First-principles data

Q: What does HSE06-D3(BJ) on r2SCAN+rVV10 geometries give for a bilayer of α-In2Se3-type Ga2Te3 (fourfold side down) on α-In2Se3-type Ga2Te3 (fourfold side up) in AcBbA AcCbA stacking (stacking listed bottom to top, anions in uppercase) (remark: not checked against measurements; a layer's own planes slip at some shifts, so it may keep its form only by symmetry; sensitive to the layer spacing, which this method didn't relax)?
A: The energy relative to AcBbA BaAcB stacking is 150.70 meV per unit cell.